Calculated properties

- Ti3Co2Al (No. 123): DFT (r2SCAN) theoretical band gap 0.00 eV
- (11-20)-oriented CaMg2AsSb surface (No. 156), 6.7 Å thick film: HSEsol theoretical band gap 1.43 eV
- (10-11)-oriented ScCo6Ge4Si2 surface (No. 191), 7.4 Å thick film: DFT (r2SCAN) theoretical band gap 0.00 eV
- (110)-oriented VCo3Ga2 surface (No. 123), 5.7 Å thick film: PBEsol+DMFT theoretical band gap 0.00 eV
- TiV6Mn2 (No. 12): hybrid DFT (HSE06) theoretical band gap 0.00 eV
- In5P2As2Sb (No. 8): r2SCAN+SOC (remark: doubtful: the gap is so narrow that the bands may be crossed or inverted) theoretical band gap 0.11 eV
- PdGeS3 (No. 36), 2D form, 1-layer: DFT-LDA theoretical band gap 0.79 eV
- LiCaGaN2 (P21/c), (010) surface, 13.8 Å film: r2SCAN+D4 theoretical band gap 2.21 eV
- Pb2Cd2SnSe5 (R-3m), (11-20) surface, 4.2 Å film: hybrid DFT (HSE06) theoretical band gap 2.13 eV
- (110)-oriented MnCo4Al5 surface (No. 123), 6.0 Å thick film: DFT (r2SCAN) theoretical band gap 0.00 eV
- Mg2ZrTi (P4mm), (110) surface, 8.4 Å film: SCAN+rVV10 theoretical band gap 0.00 eV
- (110)-oriented La5Ga2 surface (No. 72), 14.0 Å thick film: hybrid DFT (HSE06) theoretical band gap 0.00 eV
- UWB4 (No. 65): DFT (PBEsol) theoretical band gap 0.00 eV
- (010)-oriented Sc5HfN6 surface (No. 12), 9.5 Å thick film: r2SCAN+SOC theoretical band gap 0.00 eV
- (101)-oriented Ti3Bi surface (No. 140), 11.8 Å thick film: hybrid DFT (HSE06) theoretical band gap 0.00 eV [lab value: bulk Ti3Bi (phase not stated): band gap = 0 eV (a metal, no gap)]
- ordered Sn0.6Si0.2Ge0.2 (No. 74): DFT-LDA theoretical band gap 0.00 eV
- ordered Zn0.2Cd0.8Se (No. 82): hybrid DFT (HSE06) theoretical band gap 1.64 eV
- BiInO3 (Pna21): TPSSh theoretical band gap 3.80 eV
- (010)-oriented Al2Cu surface (No. 11), 8.4 Å thick film: DFT (PBEsol) theoretical band gap 0.00 eV [lab value: bulk Al2Cu (Al2Cu type, I4/mcm): band gap = 0 eV (a metal, no gap)]
- AlB2-type NbB2 (P6/mmm): TPSS theoretical band gap 0.00 eV [lab value: band gap = 0 eV (AlB2 type, a metal, no gap)]
- AlTiTaO6 (P42nm): DFT (PBEsol) theoretical band gap 1.97 eV
- LiBeN (P21/c), (001) surface, 11.8 Å film: hybrid DFT (HSE06) theoretical band gap 2.65 eV
- FePd2Ni6 (C2/m): vdW-DF-cx theoretical band gap 0.00 eV
- ordered Ba0.75Sr0.25, slab cut parallel to the (001) plane, around 14 Å thick, {110} surface in the parent cubic setting, substitutional La on the outermost Ba sites: hybrid DFT (HSE06) theoretical band gap 0.00 eV
- WIrCo2, (010) film, about 9 Å thick ({10-10} on the underlying hexagonal axes), with Ru for the outermost Ir: hybrid DFT (HSE06) theoretical band gap 0.00 eV
- (110)-oriented NiBiO4 surface (No. 109), 9.5 Å thick film: hybrid DFT (HSE06) theoretical band gap 1.35 eV
- Hf2PtSe3Te3 (No. 8), 2D form, 2-layer-thick film: HSE06+D3 (remark: doubtful: the cells may differ in a second way, such as a distortion that only some of them made, so their differences needn't come from the stated change) theoretical band gap 0.81 eV
- MgIrLiZn (No. 22): DFT-LDA theoretical band gap 0.00 eV
- Hf4AlC2Te (P-6m2): DFT (PBEsol) theoretical band gap 0.00 eV
- LuAu3, slab cut parallel to the (100) plane, around 7 Å in thickness: hybrid DFT (HSE06) theoretical band gap 0.00 eV
- MgHg2Zn2Se5 (I-4m2), (100) surface, 4.2 Å film: HISS theoretical band gap 2.83 eV
- (110)-oriented half-Heusler ZrPdGe surface, 10.8 Å thick film: DFT-LDA theoretical band gap 0.00 eV